Computed values

According to r²SCAN, Zn6ScHfN6 in P-3m1 has a ΔR between polarizations at 633 nm of 7 points, an imaginary part of the interband dielectric function averaged over 800–2500 nm of 2.1, a ⟨σ<sub>abs</sub>⟩/V over the 700–1350 nm band for a small sphere in H₂O of 9.7 μm² per μm³ and a ⟨σ<sub>abs</sub>⟩/V over the 400–700 nm band for a small sphere in H₂O of 3.9 μm² per μm³.